{"formula": "ZnO", "case": "C dopant on an O site, charge +1, spin 3/2, about C3v symmetry, nucleus: Zn with 3 O at 1.93 to 1.94 Å and 1 C at 2.14 Å, 2.14 Å from the atom with the most spin, mean of 3 alike", "xc": "DD-PBE0 on HSE06 geometries", "remark": "this charge is never the stable one", "quadrupole coupling constant of ⁶⁷Zn [MHz]": 32.7, "net spin within the atom's Voronoi cell [electrons]": 0.111}